Computed values

r2SCAN meta-GGA gives tetragonal Ga₅InZn (P4/mmm) an ε_1 at 633 nm of -46 and a dielectric loss factor ε″ at 633 nm wavelength of 25.
r2SCAN meta-GGA gives hexagonal Ir₃CaSi₂ (P6/mmm) an ε_1 at 633 nm of -5.2 and a dielectric loss factor ε″ at 633 nm wavelength of 10.
r2SCAN meta-GGA gives tetragonal InAu₁₂Mg₃ (P4/mmm) an ε_1 at 633 nm of -11 and a dielectric loss factor ε″ at 633 nm wavelength of 8.3.
r2SCAN meta-GGA gives InZr₃C₂ MAX phase an ε_1 at 633 nm of 6.4 and a dielectric loss factor ε″ at 633 nm wavelength of 19.